Y3Li5 (Amm2)
functional: r2SCAN meta-GGA
remark: doubtful: the cell and its end members may not have kept one structure
mixing enthalpy (reference states: Li and Y, both in space group P63/mmc): 177.8 meV atom⁻¹

Y3Li (P6_3/mmc)
functional: r2SCAN-L
remark: doubtful: it includes the strain energy of another functional's geometry
mixing enthalpy (reference states: Li and Y, both in space group P63/mmc): 194.5 meV atom⁻¹

LiY (Cmmm)
functional: HSE03
remark: doubtful: the cell and its end members may not have kept one structure
mixing enthalpy (reference states: Li and Y, both in space group P63/mmc): 122.7 meV atom⁻¹